[r2SCAN meta-GGA] Sc4Ni2RuGa (R-3m): interband ε2 (3 eV) = 12, interband ε2 (5 eV) = 11
[r2SCAN meta-GGA] TiMn4Al (F-43m): energy of formation = -0.09 eV per atom
[r²SCAN+rVV10] C9H17NO3 (P-1): electron mass (at 9° from [11−1]) = 3.1 m_e, electron mass (at 19° from [1−11]) = 3.8 m_e, electron mass (at 10° from [011]) = 22 m_e
[r2SCAN meta-GGA] PtAg5 (Cmmm): colour CIELAB (L*) = 82, colour CIELAB (a*) = 3, colour CIELAB (b*) = 4, colour CIELAB (C*) = 5